{"formula": "Y3CBi", "sg": "Pm-3m", "xc": "r2SCAN", "first-neighbor distance r(Y–C) [Å]": 2.46, "first-neighbor distance r(Y–Bi) [Å]": 3.48}
{"formula": "BaPdIn2Sn", "sg": "I4mm", "xc": "r2SCAN", "first-neighbor distance r(Pd–Sn) [Å]": 2.68, "first-neighbor distance r(Pd–In) [Å]": 2.72, "first-neighbor distance r(Ba–Sn) [Å]": 3.56}
{"formula": "TlYSiS4", "sg": "P21/m", "xc": "r²SCAN+rVV10", "first-neighbor distance r(Si–S) [Å]": 2.10, "first-neighbor distance r(Y–S) [Å]": 2.75, "first-neighbor distance r(Tl–S) [Å]": 3.15}
{"formula": "BaSr4O5", "sg": "C2/m", "xc": "r2SCAN", "first-neighbor distance r(Sr–O) [Å]": 2.52, "first-neighbor distance r(Ba–O) [Å]": 2.69}
{"formula": "BaTl2", "sg": "P63/mmc", "xc": "r2SCAN", "nearest-neighbour Tl–Tl distance [Å]": 3.15, "first-neighbor distance r(Ba–Tl) [Å]": 3.52}
{"formula": "RbLuCuS3", "sg": "Cmcm", "xc": "r2SCAN", "first-neighbor distance r(Cu–S) [Å]": 2.28, "first-neighbor distance r(Lu–S) [Å]": 2.67, "first-neighbor distance r(Rb–S) [Å]": 3.40}
{"formula": "Li2CdUSe4", "sg": "P2/m", "xc": "r2SCAN", "first-neighbor distance r(Li–Se) [Å]": 2.73, "first-neighbor distance r(U–Se) [Å]": 2.80, "first-neighbor distance r(Cd–Se) [Å]": 2.83}
{"formula": "C49 titanium digermanide", "xc": "r2SCAN", "nearest-neighbour Ge–Ge distance [Å]": 2.54, "first-neighbor distance r(Ti–Ge) [Å]": 2.67}
{"formula": "V6WRe", "sg": "P4/mmm", "xc": "r2SCAN", "first-neighbor distance r(V–Re) [Å]": 2.60, "nearest-neighbour V–V distance [Å]": 2.60, "first-neighbor distance r(V–W) [Å]": 2.62}
{"formula": "Tl3YSe3", "sg": "P21/m", "xc": "r²SCAN+rVV10", "first-neighbor distance r(Y–Se) [Å]": 2.84, "first-neighbor distance r(Tl–Se) [Å]": 3.00}
{"formula": "Y2Au3Si", "sg": "Pmm2", "xc": "r2SCAN", "first-neighbor distance r(Au–Si) [Å]": 2.48, "nearest-neighbour Au–Au distance [Å]": 2.73, "first-neighbor distance r(Y–Au) [Å]": 3.04}
{"formula": "Ca3Mg2Rh", "sg": "C2/c", "xc": "r2SCAN", "first-neighbor distance r(Ca–Rh) [Å]": 2.73, "first-neighbor distance r(Mg–Rh) [Å]": 2.79}